{"formula": "additional He atom in a-Ti42Si8N50", "case": "arithmetic mean over the sampled cells, lowest-energy position", "xc": "r2SCAN meta-GGA", "remark": "a most stable site has a host atom moved to another place, and a lower one may have been missed; a learned potential made the glass", "shortest He–host distance [angstrom]": 2.36, "CN of He": 6.7}